PBEsol predicts that Cu₅S₄Se (R3m, No. 160) has a formation enthalpy of -0.19 eV per atom.
Measurements on GaN (wurtzite, P63mc) at ambient pressure find a band gap of 3.42 eV (300 K). HSE06@PBE predicts that GaN (P63/mmc) (at 2 GPa) has a calculated Eg^dir of 2.853 eV.
MACE-MPA-0 (machine-learned potential) gives ScInN2 (C2/m) (+3% biaxial strain in the (001) plane) an atomic volume of 12.7 Å3/atom.
PBE predicts that ZrTiO₄ (I4̄m2, No. 119) (-1.6% equibiaxial strain in (001)) has a relative change in the (001) interplanar spacing of 2.224 %.